DFT results

LAK gives a nanosheet of lead oxalate in P-1, triclinic (1 ML) (remark: doubtful: it includes the strain energy of another functional's geometry) a formation energy from the elements of -1.3 eV per atom.

r²SCAN predicts that ordered Ga0.5Al0.5P0.5As0.5 in P3m1, trigonal has a formation energy from the elements of -0.6 eV per atom.

r²SCAN+D4 gives ordered InGa0.5Al0.5O3 in Cm, monoclinic a formation energy from the elements of -2.2 eV per atom.

SevenNet-0 (machine-learned potential) predicts that ordered Ca0.5Ba0.5ZrO3 in Amm2, orthorhombic has a formation energy from the elements of -3.2 eV per atom.